First-principles data

crystal, case, method, remark, result
a free-standing (101) film of 5 cation layers cut from tetragonal (P42/nmc) ZrO2, "indexed on a 3.6 × 3.6 × 5.2 Å cell, with 3 NH3 taken up on each face per 45 Å² cell", r2SCAN+rVV10, not checked against measurements; it may have no barrier to the lower form; only metastable, bond length averaged over cation layer 1 as counted from each of the two surfaces 2.138 angstrom; bond length averaged over cation layer 2 as counted from each of the two surfaces 2.136 angstrom; bond length averaged over cation layer 3 as counted from each of the two surfaces 2.148 angstrom
unsupported (001) nanosheet comprising 5 cationic layers of m-Hf0.5Zr0.5O2 (P21/c), "plane-by-plane Hf/Zr ordering, uncovered surfaces", r2SCAN+rVV10, not checked against measurements, mean nearest-neighbor cation–anion distance in cation layer 1 from the face with higher E_vac 2.059 angstrom; mean nearest-neighbor cation–anion distance in cation layer 2 from the face with higher E_vac 2.121 angstrom; mean nearest-neighbor cation–anion distance in cation layer 3 from the face with higher E_vac 2.126 angstrom; mean nearest-neighbor cation–anion distance in cation layer 4 from the face with higher E_vac 2.119 angstrom; mean nearest-neighbor cation–anion distance in cation layer 5 from the face with higher E_vac 2.060 angstrom
"rhombohedral HfO2 (111) slab model (space group R3, No. 146, 4 cation layers, no substrate)", "5.1 × 5.1 × 5.1 Å cell setting, bare surfaces identified by the as-cleaved polarization direction", r2SCAN+rVV10, "not checked against measurements; the film left that phase as it relaxed, and what it became depends on the search", avg. bond length (cation layer no. 1 from the +P surface) 2.107 angstrom; avg. bond length (cation layer no. 2 from the +P surface) 2.115 angstrom; avg. bond length (cation layer no. 3 from the +P surface) 2.117 angstrom; avg. bond length (cation layer no. 4 from the +P surface) 2.101 angstrom